Computed values

Task: estimate the SCAN+rVV10 result for the neutral Ag self-interstitial (Ag_i) in BiCu2AgF8 (I422) (calculated in a cell of 24 atoms).
Answer: total magnetic moment per cell 3 Bohr magnetons and max. atomic spin moment ms 0.604 Bohr magnetons

Task: estimate the PET-OMat-S (machine-learned potential) result for In2ZnMg6 (P-62m).
Answer: lowest zone-center optical phonon frequency (negative if imaginary) 54.62 1/cm

Task: estimate the r2SCAN meta-GGA result for the CoY3 (100) surface (Pnma) (6.9 Å thick film).
Answer: work function 2.5 eV

Q: What does PET-MAD-S 1.6 (machine-learned potential) give for the Al3Cu3Ag (11-20) surface (R3m) (4.1 Å thick film) (remark: doubtful: the cells may differ in a second way, such as a distortion that only some of them made, so their differences needn't come from the stated change)?
A: The specific surface energy is 1.3 J/m².

Task: estimate the r²SCAN+SOC result for the (110) surface of Hf2MoPd (P4/mmm) (7.0 Å film).
Answer: near-Fermi-level density of states (DOS, window half-width ≈ 0.2 eV) 0.999 states/eV per atom

Q: What does DD-PBE0 give for Sb replacing Pt (Sb_Pt) in PtTl2Cl4Br2 (I4/mmm) (substituted fraction x = 1/4) (remark: doubtful)?
A: The computed max. energy gap near EF is 1.299 eV and the computed electronic gap between occupied and empty levels is 1.299 eV.

Q: What does HSE06 hybrid DFT give for N replacing O (N_O) (site 1 of 3) in CrYO4F (C2/m) (substituted fraction x = 1/16)?
A: The ΔE_sub is 4.6 eV.

Q: What does SOGGA give for the (11-20) surface of CdHg2Zn2Se5 (R3m) (8.4 Å film)?
A: The electron affinity (EA) is 4.4 eV.